r2SCAN gives Cr_Ti at the (0001) I2 stacking fault in Ti [No. 194] (remark: this method probably overstates the magnetism) a distance from Cr to its nearest atom (on the site nearest the fault plane) of 2.881 Å, a distance from Cr to its nearest atom (far from the fault) of 2.846 Å and a relaxation volume (far from the fault) of -2.0 Å³. r2SCAN predicts that chromium interstitial at the 90° Shockley partial in Si [No. 227] (Burgers vector 1/6⟨112⟩, line along ⟨110⟩, glide plane (111), core structure: glide set, with the double-period reconstruction, one defect per 15.4 Å of line) has a distance from Cr to its nearest atom (in the bulk, charge +1) of 2.47 Å, a Löwdin charge of Cr (in the bulk, charge +1) of 0.72 e and a Hirshfeld moment of Cr (in the bulk, charge +1) of 3.52 μB. r2SCAN predicts that chromium on a ruthenium site at an antiphase domain boundary lying on (110) in AlRu [No. 221] (with a shift of 1/2[1-11], after sliding sideways from the ideal structure) has a distance from Cr to its nearest atom (on the site nearest the fault plane) of 2.587 Å, a distance from Cr to its nearest atom (far from the fault) of 2.659 Å and a relaxation volume (far from the fault) of 2.1 Å³. PBEsol gives chromium replacing copper at the 60-degree (1/2)⟨110⟩ dislocation in Cu [No. 225] (Burgers vector 1/2⟨110⟩, line along ⟨110⟩, glide plane (111), one defect per 7.6 Å of line) a distance from Cr to its nearest atom (at the core) of 2.48 Å, a Löwdin charge of Cr (at the core) of 0.08 e, a Hirshfeld moment of Cr (at the core) of 3.12 μB, a distance of its best site from the core's centre of 3.5 Å and an excess Voronoi volume of its best site in the clean core of 5.9 %. PBEsol gives W-site Cr impurity at the edge dislocation (b = 1/2⟨111⟩) in W [No. 229] (Burgers vector 1/2⟨111⟩, line along ⟨112⟩, glide plane (110), one defect per 7.7 Å of line) a distance from Cr to its nearest atom (in the bulk) of 2.7 Å and a Löwdin charge of Cr (in the bulk) of 0.35 e. RPBE gives Cr on Co's site at the basal ⟨a⟩ edge dislocation in Co [P63/mmc] (Burgers vector 1/3⟨11-20⟩, line along ⟨1-100⟩, glide plane (0001), one defect per 8.7 Å of line) a distance from Cr to its nearest atom (in the bulk) of 2.51 Å, a Löwdin charge of Cr (in the bulk) of 0.24 e and a Hirshfeld moment of Cr (in the bulk) of 2.33 μB. PBEsol predicts that Cr_Mo at the 1/2⟨111⟩ screw dislocation in Mo [No. 229] (Burgers vector 1/2⟨111⟩, line along ⟨111⟩, one defect per 8.1 Å of line) has a distance from Cr to its nearest atom (in the bulk) of 2.68 Å and a Löwdin charge of Cr (in the bulk) of 0.32 e.